DFT results

Calculations on Y2Pd4GaGe3 (space group No. 115) with DFT (r2SCAN) yield a width of the energy range where the principal components of Re ε differ in sign of 0.00 eV and an avg. Im ε_inter for λ from 800 to 2500 nm of 31.